Computed values

At the RPBE//rev-vdW-DF2 level, the elementary step AlH(CH3)2I(ads) + Cu(ads) → AlH(CH3)I(ads) + Cu(CH3)(ads) on η2-CuAl(001) (Al/Cu termination, axes b < c < a) shows an activation barrier from the separately adsorbed reactants of 0.76 eV.

According to DFT (r2SCAN), B on Ta's site in Aurivillius-phase SrBi2Ta2O9 (Cmc21) (remark: this charge state isn't settled) has a Bader charge of the B atom (defect charge +3) of 2.40 e, a Bader charge of the B atom (defect charge +2) of 2.40 e, a Bader charge of the B atom (defect charge +1) of 2.42 e and a Bader charge of the B atom (defect charge -2) of 2.42 e.

At the r2SCAN+rVV10 level, ferroelectric orthorhombic (Pca2_1) Hf0.5Zr0.5O2(001) sandwiched between RuAl(110) electrodes under short-circuit conditions (8 cation planes thick, ordered alloy, CsCl-type RuAl strained to fit the film, abrupt single-domain model, polarization counted from cubic fluorite, with 1/2 O added and 1/2 H added for each outermost cation at its top interface, polarized away from the top interface, planes counted from the interface that the polarization points away from) (remark: not checked against measurements) shows a mean cation Bader charge in cation plane 1 of 2.61 e, a mean cation Bader charge in cation plane 2 of 2.67 e, a mean cation Bader charge in cation plane 3 of 2.67 e, a mean cation Bader charge in cation plane 4 of 2.67 e, a mean cation Bader charge in cation plane 5 of 2.67 e and a mean cation Bader charge in cation plane 6 of 2.67 e.

At the LAK on r2SCAN geometries level, an In atom (bonded to 6 O; 3.85 Å from the defect) at an O vacancy with one H 2.0 Å away (charge -1; as H on metal; the missing O was bonded to 3 In; the metals nearest to the vacant site are In at 1.7 Å, In at 1.7 Å, In at 2.2 Å, Ga at 3.6 Å and Ga at 3.6 Å) in amorphous In-Ga-Zn-O (In:Ga:Zn = 3:1:2) (remark: such values missed their lab check, which had only other elements; a learned potential made the glass; metals trap two of the electrons, and in HSE06 such forms are almost never as stable as charge +1) shows a quadrupole coupling C_Q of ¹¹⁵In of 194 MHz.

At the LAK on r2SCAN geometries level, a Zn atom (bonded to 5 O; 3.14 Å from the defect) at interstitial H (charge +1; as a hydroxyl; nearest metals Ga at 2.3 Å, Zn at 2.4 Å, Zn at 2.5 Å, Ga at 2.7 Å and Ga at 2.8 Å) in non-crystalline Ga-Zn oxide of metal composition Ga:Zn = 1:1 (remark: such values missed their lab check; a learned potential made the glass) shows a quadrupole coupling C_Q of ⁶⁷Zn of 19.4 MHz.

According to HSE06 ΔSCF on r2SCAN+rVV10 geometries, a surface Zr atom (bonded to 6 O, and to N of the adsorbate; 1.5 Å below the adsorbate-free surface's top heavy atom) beside the adsorbed product of the step O-Zr(C5H5)(NMe2)2* + O3 → O-Zr(C5H5)(NMe2)(NMeCH2-OOOH)* (earlier: ZrCp(NMe2)3 binds at O-H and loses NMe2 as HNMe2) on ZrO2(-111) (monoclinic, hydroxylated, bridging OH at 4.5 nm⁻²) (adsorbate coverage of 0.75 per nm²) (remark: its lab check passed, but had no case like this; the product may have lower forms; less sure for a transition metal in a compound) has a core-level Zr 3d5/2 binding-energy shift (relative to the substrate's own line) of -0.24 eV.

According to r2SCAN+rVV10, a surface O atom (bonded to 3 Cu, and to Ga of the adsorbate; 0.3 Å below the adsorbate-free surface's top heavy atom) beside reacted GaMe3 (split into C2H6Ga (on O) and CH3O (with O from the slab, with no bond to the surface)) on clean Cu2O(111) slab (adsorbate coverage of 0.81 per nm²) (remark: another termination may be more stable; the surface is metastable, as it has a lower form; includes a rearrangement of the slab; other products may be lower) has a shortest bond length O-Cu of 1.84 Å, a longest bond length O-Cu of 1.93 Å and a bond length O-Ga (to the adsorbate) of 1.97 Å.

At the r2SCAN+rVV10 level, one Cl atom on free-standing pristine monolayer 1H-WSe2 (where it lands) shows a harmonic wavenumber of the guest with the sheet held still (highest mode) of 162 cm-1.